DFT results

## KNa3SiO4 [P-1]
DFT-r2SCAN results
density: 2.79 g/cm3
energy relative to the most stable decomposition products: 8 meV atom⁻¹
cohesion energy: 4.49 eV per atom

## Pd₂Se₃ [Pmmn, No. 59]
r2SCAN+rVV10 results
density: 6.38 g/cm3
energy relative to the most stable decomposition products: 74 meV atom⁻¹
cohesion energy: 3.67 eV per atom
density of states at the Fermi energy: 0.13 per eV per atom

## SrPtIn₂ [Cmcm, No. 63]
DFT-PBE results
density: 8.46 g/cm3
energy relative to the most stable decomposition products: -36 meV atom⁻¹
cohesion energy: 3.62 eV per atom
density of states at the Fermi energy: 0.46 per eV per atom

## PoSe2 [C2/m]
r2SCAN+D4 results
density: 6.84 g/cm3
energy relative to the most stable decomposition products: -24 meV atom⁻¹